First-principles data

a 4-atom Bi cluster on Ru(0001), with a quarter layer of O in hcp hollows (2×2), lowest form found, unreacted with the surface; DFT (PBEsol) (remark: the same calculation in r2SCAN+rVV10 missed its lab check; a larger cell may hold a lower, longer shape); E<sub>b</sub> = [n E<sub>adatom</sub>/slab − E<sub>cluster</sub>/slab − (n − 1) E<sub>slab</sub>]/n -0.20 eV; detachment energy of one atom to an isolated adatom -0.73 eV; energy released per atom on forming the adsorbed cluster from free gas-phase atoms (positive if exothermic) 3.86 eV; reaction energy for dissociation into adsorbed fragments of 2 and 2 atoms -0.41 eV
Cu_5 adsorbed on Si(100)-(2×1) with every dimer terminated as NH<sub>2</sub>–Si–Si–H and all NH<sub>2</sub> ends on the same side of the row, lowest form found, unreacted with the surface; rev-vdW-DF2 (remark: the same calculation in r2SCAN+rVV10 missed its lab check; an atom lies within the surface; may include a change of the surface itself; includes the cost of raising sunken adatoms to the surface; rests on an intact structure that is metastable against reacting with the surface); E<sub>b</sub> = [n E<sub>adatom</sub>/slab − E<sub>cluster</sub>/slab − (n − 1) E<sub>slab</sub>]/n 0.75 eV; detachment energy of one atom to an isolated adatom 1.07 eV
aluminum cluster (n = 5) on a monolayer MoS<sub>2</sub> support, lowest form found, unreacted with the surface; DFT (PBEsol) (remark: the same calculation in r2SCAN+rVV10 missed its lab check; a larger cell may hold a lower, longer shape); E<sub>b</sub> = [n E<sub>adatom</sub>/slab − E<sub>cluster</sub>/slab − (n − 1) E<sub>slab</sub>]/n 0.72 eV; detachment energy of one atom to an isolated adatom 0.93 eV; formation energy per atom relative to the bulk metal 1.44 eV; energy released per atom on forming the adsorbed cluster from free gas-phase atoms (positive if exothermic) 2.37 eV; reaction energy for dissociation into adsorbed fragments of 3 and 2 atoms 1.85 eV
Sn_3 cluster on the clean TiN(100) surface, lowest form found, unreacted with the surface; RPBE (remark: the same calculation in r2SCAN+rVV10 missed its lab check); E<sub>b</sub> = [n E<sub>adatom</sub>/slab − E<sub>cluster</sub>/slab − (n − 1) E<sub>slab</sub>]/n 0.34 eV; detachment energy of one atom to an isolated adatom 0.51 eV; energy released per atom on forming the adsorbed cluster from free gas-phase atoms (positive if exothermic) 2.44 eV
α-Al<sub>2</sub>O<sub>3</sub>(0001)-supported Mg_5 cluster (bare support), lowest form found, unreacted with the surface; rev-vdW-DF2 (remark: the same calculation in r2SCAN+rVV10 missed its lab check); E<sub>b</sub> = [n E<sub>adatom</sub>/slab − E<sub>cluster</sub>/slab − (n − 1) E<sub>slab</sub>]/n 0.29 eV; detachment energy of one atom to an isolated adatom 0.67 eV; formation energy per atom relative to the bulk metal -0.16 eV; energy released per atom on forming the adsorbed cluster from free gas-phase atoms (positive if exothermic) 1.53 eV; reaction energy for dissociation into adsorbed fragments of 3 and 2 atoms 0.74 eV
W_4 supported on α-cristobalite SiO<sub>2</sub>(101) with Si-CH<sub>3</sub> groups at a coverage of 4.9 nm⁻², lowest form found, unreacted with the surface; r²SCAN+rVV10 (remark: this method missed its lab check; rests on an intact structure that is metastable against reacting with the surface); E<sub>b</sub> = [n E<sub>adatom</sub>/slab − E<sub>cluster</sub>/slab − (n − 1) E<sub>slab</sub>]/n 3.33 eV; detachment energy of one atom to an isolated adatom 5.14 eV
Ni_4 on clean distorted-cubic TaN(100), lowest form found, unreacted with the surface; r²SCAN+rVV10 (remark: this method missed its lab check; a much lower form may have been missed; the slab's magnetism may be an artefact; a soft, vacancy-free slab, unlike the real crystal; the flat form isn't level); E<sub>b</sub> = [n E<sub>adatom</sub>/slab − E<sub>cluster</sub>/slab − (n − 1) E<sub>slab</sub>]/n 0.62 eV; detachment energy of one atom to an isolated adatom 0.76 eV; formation energy per atom relative to the bulk metal 1.06 eV; energy released per atom on forming the adsorbed cluster from free gas-phase atoms (positive if exothermic) 3.79 eV; reaction energy for dissociation into adsorbed fragments of 2 and 2 atoms 0.45 eV